Simulation summary

[GGA-PBE] SnPbGe2 (P-4m2), +1.5% uniaxial strain along [100]: unit-cell edge length c = 6.289 Å, crystal density = 6.127 g cm⁻³, mean NN distance = 2.731 Å, shortest bond length from Sn to its first coordination sphere = 2.713 Å, maximum first-shell Sn–neighbour separation r_max = 2.725 Å, average transverse strain = -0.382 %
[GGA-PBE] tetragonal Mg2TlInH6 (P4/mmm, No. 123), biaxial ε_∥ = +3.6%, (100) plane: unit-cell edge length c = 16.67 Å, crystal density = 4.575 g cm⁻³, mean NN distance = 2.185 Å, shortest bond length from In to its first coordination sphere = 2.837 Å, maximum first-shell In–neighbour separation r_max = 2.927 Å, out-of-plane strain normal to (100) = -2.566 %
[r²SCAN] Ti4VN5 (R-3m), +2.25% biaxial strain in the (11-20) plane: unit-cell edge length c = 37.24 Å, crystal density = 5.379 g cm⁻³, mean NN distance = 2.112 Å, shortest bond length from N to its first coordination sphere = 2.098 Å, maximum first-shell N–neighbour separation r_max = 2.171 Å, out-of-plane strain normal to (11-20) = -1.288 %
[GGA-PBEsol] rhombohedral NiFe (R-3m, No. 166), under uniaxial strain of -2% in the [11-20] direction: unit-cell edge length c = 12.24 Å, crystal density = 8.927 g cm⁻³, mean NN distance = 2.420 Å, shortest bond length from Fe to its first coordination sphere = 2.420 Å, maximum first-shell Fe–neighbour separation r_max = 2.486 Å, average transverse strain = 0.607 % [experimental value: unstrained NiFe (tetrataenite, P4/mmm): density = 8.275 g/cm³ (calculated from cell)]